We ran r²SCAN on CsHSn in P21/m and found that its ΔH_f is -0.29 eV per atom. We ran r²SCAN on TaAg8 in I4/mmm (at 2 GPa) and found that its a is 10.38 Å, its c-axis length is 2.876 Å, its ρ is 11.19 g/cm³, its mean NN distance is 2.829 Å, its shortest Ag nearest-neighbour distance is 2.816 Å and its distance from Ag to its farthest first-shell neighbor is 2.876 Å.